Calculated properties

formula & case & method & remark & formation energy in charge state 0 [eV] & formation energy in charge state -2 [eV] \\
\hline
O interstitial in amorphous In-Ga-Zn-O (In:Ga:Zn = 1:4:1) & at a site where it rests at charge 0 as a peroxide ion, with O bonded to Ga at 1.92 Å, Ga at 1.95 Å, and O bonded to Zn at 2.07 Å, In at 2.25 Å, Fermi level at the conduction band minimum, against ½O2 & HSE06 & a learned potential made the glass; not checked against measurements, and a related check on crystals missed; one site in one model & 0.66 & -2.07 \\